Calculated properties

r²SCAN run on a Si vacancy with added 3 H near the interface of nitrided SiO2 on 4H-SiC(11-20), 2.2 Å into the 4H-SiC from interface 1 (remark: one site in one model; shallow levels aren't counted) finished: thermodynamically stable charge state with E_F at the 4H-SiC valence band maximum = 0.00 e, most stable charge state when E_F lies at the CBM of 4H-SiC = -1 e